Simulation summary

| compound | space group | theory | result |
|---|---|---|---|
| CsSnAs | Pnma, no. 62 | r2SCAN+rVV10 | volume 35.8 Å³ per atom |
| WMoO6 | R3m | DFT (r2SCAN) | net spin moment 0.00 μ_B/atom |
| OsAsP | Pmn2_1, no. 31 | DFT (r2SCAN) | net spin moment 0.00 μ_B/atom |
| löllingite (FeAs2) | - | DFT (PBE) | calculated direct gap E_g^dir 0.45 eV |